Simulation summary

r2SCAN meta-GGA gives Al32O (P-43m, #215) (NM calculation) a density of 2.81 g/cm³, a cohesive energy of 3.68 eV/atom and a states at Fermi level of 0.355 per eV per atom.
DFT (PBEsol) predicts that Zr4CuO2 (Cmcm, #63) has a density of 7.39 g/cm³, an energy above competing phases of 27 meV/atom and a states at Fermi level of 0.48 per eV per atom.
r²SCAN+rVV10 predicts that C2SO4F4 (P21/c) has a density of 2.32 g/cm³, an energy above competing phases of 191 meV/atom and a cohesive energy of 4.48 eV/atom.
r2SCAN meta-GGA gives ZrCo2Si2 (I4/mmm, #139) a density of 6.63 g/cm³, an energy above competing phases of -51 meV/atom, a cohesive energy of 5.64 eV/atom and a states at Fermi level of 0.41 per eV per atom.
r²SCAN+rVV10 predicts that Hg4Te3Se (I-42m) has a density of 7.89 g/cm³, an energy above competing phases of 11 meV/atom, a cohesive energy of 1.82 eV/atom and a states at Fermi level of 0.01 per eV per atom.
r²SCAN+rVV10 predicts that AuCu3-type UGe3 (Pm-3m, #221) has a density of 10.14 g/cm³, an energy above competing phases of -40 meV/atom, a cohesive energy of 4.88 eV/atom and a states at Fermi level of 0.73 per eV per atom. Experiment gives it a density of 10.245 g/cm³ (Cu3Au type, X-ray).
r2SCAN meta-GGA predicts that Sr3Fe3TaSi2O14 (P321, #150) has a density of 4.80 g/cm³, an energy above competing phases of 14 meV/atom and a cohesive energy of 6.08 eV/atom.
r²SCAN+rVV10 gives Pr3Si2O7Cl3 (P21) a density of 4.87 g/cm³ and an energy above competing phases of -3 meV/atom.
r²SCAN+rVV10 gives YAsP4 (P21/m, #11) a density of 3.82 g/cm³, an energy above competing phases of 15 meV/atom and a cohesive energy of 4.25 eV/atom.
r2SCAN meta-GGA predicts that Ba2GeP2 (P21/c, #14) has a density of 4.54 g/cm³, an energy above competing phases of -27 meV/atom and a cohesive energy of 4.00 eV/atom.
r2SCAN meta-GGA gives Li2SnTeO6 (Pnn2, #34) a density of 5.41 g/cm³, an energy above competing phases of -10 meV/atom and a cohesive energy of 4.32 eV/atom.
r²SCAN+rVV10 predicts that Hg3BeSe4 (I-42m, #121) has a density of 7.58 g/cm³, an energy above competing phases of 38 meV/atom and a cohesive energy of 2.49 eV/atom.